formula  system  method  remark  result
atomic N on the Si-terminated IrSi(011) surface  axes b < a < c, 1.3 N atoms/nm², most stable site  rev-vdW-DF2  -  largest atomic displacement in the host lattice 0.55 Å; host-lattice strain energy 0.66 eV
atomic nitrogen on Rh(100)  N coverage 1.7 atoms/nm², lowest-energy site  rev-vdW-DF2  -  largest atomic displacement in the host lattice 0.07 Å; host-lattice strain energy 0.17 eV
subsurface interstitial C under the Ru/Si-terminated CsCl-type RuSi(110) surface  energetically most favourable site 2.15–4.3 Å into the slab, at 1.4 C atoms per square nanometre  rev-vdW-DF2  -  largest atomic displacement in the host lattice 0.43 Å; host-lattice strain energy 1.34 eV
transition state for diffusion of H into the Al-terminated γ-TiAl(110) surface  indices of the four-atom cell, 1.5 H atoms/nm², between its most stable site on the surface and that up to 2.15 Å deep  rev-vdW-DF2  -  largest atomic displacement in the host lattice 0.13 Å; host-lattice strain energy 0.15 eV
atomic N on the Si-terminated MnP-type RhSi(011) surface  axes b < a < c, 1.3 N atoms/nm², most stable site  rev-vdW-DF2  -  largest atomic displacement in the host lattice 0.29 Å; host-lattice strain energy 0.54 eV
saddle-point configuration for an inward F hop at the Si-terminated CoSi2(111) surface  between the most stable adsorbed and absorbed (≤ 2.58 Å deep) states of F, at 2.0 atoms/nm²  rev-vdW-DF2  the saddle leads to a state with a displaced host atom  largest atomic displacement in the host lattice 2.12 Å; host-lattice strain energy 3.14 eV
transition state for N diffusion into Ir(111)  end states: most stable surface site and most stable subsurface site down to 2.15 Å, moving atom: the most weakly adsorbed of 6 N per cell (10.3 nm⁻²), others remain adsorbed  rev-vdW-DF2  -  magnitude of the largest host-atom displacement from all N in the simulation cell 0.96 Å; lattice distortion energy of the host per cell, induced by all N atoms together 2.94 eV
transition state for H diffusion into Pd(100)  θ_H = 1.6 atoms/nm², between the lowest energy minima in the depth ranges 0–2.15 Å and 2.15–4.3 Å  rev-vdW-DF2  -  largest atomic displacement in the host lattice 0.17 Å; host-lattice strain energy 0.19 eV
interstitial N in the Cu(100) subsurface  energetically most favourable site 2.15–4.3 Å into the slab, at 1.7 N atoms per square nanometre  rev-vdW-DF2  -  largest atomic displacement in the host lattice 0.23 Å; host-lattice strain energy 0.46 eV
atomic carbon adsorbed on the silicon-terminated (011) surface of PtSi  axes b < a < c, 1.3 C atoms/nm², most stable site  rev-vdW-DF2  -  largest atomic displacement in the host lattice 0.24 Å; host-lattice strain energy 0.35 eV
adatom of nitrogen on the NiSi(111) surface terminated by a mixed nickel–silicon layer  axes b < a < c, 1.3 N atoms/nm², most stable site  rev-vdW-DF2  -  largest atomic displacement in the host lattice 0.35 Å; host-lattice strain energy 0.39 eV
interstitially dissolved carbon just under the stepped (321) face of molybdenum  C areal density 1.8 nm⁻², energetically preferred site in the top 2.15 Å of the solid  rev-vdW-DF2  -  largest atomic displacement in the host lattice 0.63 Å; host-lattice strain energy 1.34 eV
transition state for diffusion of F into the Si-terminated C54-TiSi2(111) surface  axes a < b < c, the most weakly bound atom of an adsorbed layer of 4.4 F atoms/nm² (3 per cell), with the others left on the surface, between its most stable site up to 2.15 Å deep and that 2.15 to 4.3 Å deep  rev-vdW-DF2  the clean surface is partly reconstructed  magnitude of the largest host-atom displacement from all F in the simulation cell 0.62 Å; lattice distortion energy of the host per cell, induced by all F atoms together 1.92 eV
subsurface H_i in NiSi2(111) (Si termination)  energetically most favourable site 2.58–5.16 Å into the slab, at 2.0 H atoms per square nanometre  rev-vdW-DF2  -  largest atomic displacement in the host lattice 0.33 Å; host-lattice strain energy 0.34 eV
transition state for diffusion of B into the ferromagnetic Co(0001) surface  θ_B = 2.1 atoms/nm², between the lowest energy minima in the depth ranges 0–2.15 Å and 2.15–4.3 Å  rev-vdW-DF2  -  largest atomic displacement in the host lattice 0.34 Å; host-lattice strain energy 1.86 eV
F at a subsurface interstitial site of Si-terminated tetragonal MoSi2(112)  energetically most favourable site 2.15–4.3 Å into the slab, at 1.2 F atoms per square nanometre  rev-vdW-DF2  -  largest atomic displacement in the host lattice 0.94 Å; host-lattice strain energy 2.20 eV
subsurface O_i in Al3Ta(110) (Al termination)  most favorable subsurface site in the 2.15–5 Å depth range for the most weakly adsorbed atom at a coverage of 10.0 O atoms per nm² (7 per supercell), the rest left on the surface  rev-vdW-DF2  -  magnitude of the largest host-atom displacement from all O in the simulation cell 1.36 Å; lattice distortion energy of the host per cell, induced by all O atoms together 3.10 eV
N at a subsurface interstitial site of Si-terminated tetragonal WSi2(112)  energetically most favourable site 2.15–4.3 Å into the slab, at 1.2 N atoms per square nanometre  rev-vdW-DF2  -  largest atomic displacement in the host lattice 0.47 Å; host-lattice strain energy 1.42 eV
transition state for H diffusion into Ru(10-10)  between the most stable adsorbed and absorbed (≤ 2.15 Å deep) states of H, at 1.4 atoms/nm²  rev-vdW-DF2  -  largest atomic displacement in the host lattice 0.22 Å; host-lattice strain energy 0.39 eV
atomic Cl on the Pt(111) surface  2.1 Cl atoms/nm², most stable site  rev-vdW-DF2  -  largest atomic displacement in the host lattice 0.09 Å; host-lattice strain energy 0.15 eV
Al/Ni-terminated NiAl(110) with H at the transition state for inward diffusion  θ_H = 1.4 atoms/nm², between the lowest energy minima in the depth ranges 0–2.15 Å and 2.15–4.3 Å  rev-vdW-DF2  -  largest atomic displacement in the host lattice 0.21 Å; host-lattice strain energy 0.35 eV
subsurface interstitial N under the Al-terminated RuAl(100) surface  the most weakly bound atom of an adsorbed layer of 5.6 N atoms/nm² (4 per cell), with the others left on the surface, most stable site 2.15 to 4.3 Å deep  rev-vdW-DF2  -  magnitude of the largest host-atom displacement from all N in the simulation cell 0.49 Å; lattice distortion energy of the host per cell, induced by all N atoms together 3.12 eV
Al/Sc-terminated Al3Sc(111) with O at the transition state for inward diffusion  end states: most stable surface site and most stable subsurface site down to 2.15 Å, moving atom: the most weakly adsorbed of 4 O per cell (4.6 nm⁻²), others remain adsorbed  rev-vdW-DF2  -  magnitude of the largest host-atom displacement from all O in the simulation cell 0.41 Å; lattice distortion energy of the host per cell, induced by all O atoms together 0.82 eV
subsurface H_i in TaSi2(10-12) (Si termination)  H areal density 1.0 nm⁻², energetically preferred site in the top 2.15 Å of the solid  rev-vdW-DF2  -  largest atomic displacement in the host lattice 0.83 Å; host-lattice strain energy 0.53 eV
atomic silicon on Al(111)  Si coverage 2.0 atoms/nm², lowest-energy site  rev-vdW-DF2  -  largest atomic displacement in the host lattice 0.11 Å; host-lattice strain energy 0.09 eV
atomic O on the Al/Ir-terminated IrAl(110) surface  the most weakly bound atom of an adsorbed layer of 9.8 O atoms/nm² (5 per cell), with the others left on the surface, most stable site  rev-vdW-DF2  -  magnitude of the largest host-atom displacement from all O in the simulation cell 0.95 Å; lattice distortion energy of the host per cell, induced by all O atoms together 2.31 eV